Computed values

Crystal; Method; Remark; Log10 of an upper bound on the high-pressure rate constant in s⁻¹ (200 °C); Log10 of an upper bound on the high-pressure rate constant in s⁻¹ (300 °C); Log10 of an upper bound on the high-pressure rate constant in s⁻¹ (400 °C)
the gas-phase reaction SnH3(OSiMe3) → SnH3 + OSiMe3; a collision-limit estimate on CCSD(T)//PBE0-D3(BJ); not checked against measurements; -26.6; -18.8; -13.3
gas-phase reaction LaCp2(OtBu) → LaCp2 + OtBu; a collision-limit estimate on r2SCAN-D4//PBE0-D3(BJ); not checked against measurements; -32.6; -23.8; -17.6
gas-phase reaction ScCp2(NEt2) → ScCp2 + NEt2; a collision-limit estimate on CCSD(T)//PBE0-D3(BJ); not checked against measurements; -15.3; -9.0; -4.6
gas-phase reaction GaMe2(CH2SiMe3) → GaMe2 + CH2SiMe3; a collision-limit estimate on CCSD(T)//PBE0-D3(BJ); not checked against measurements; -16.7; -10.4; -5.9